Computed values

At the TASK on r2SCAN geometries level, indium-doped 3C-SiC (F-43m) with [In_Si] = 4.5×10²⁰ cm⁻³ (0.926% of that sublattice) (without spin-orbit coupling, periodic arrangement of neutral dopant atoms, undoped bulk r2SCAN cell dimensions) (remark: not checked against measurements; its carriers are neither clearly free nor bound; the valence band edge is ill-defined) shows a computed bottom of the minority-spin impurity band in the gap (above the valence band edge) of 0.02 eV and a share on In of the minority-spin impurity band in the gap of 9 %.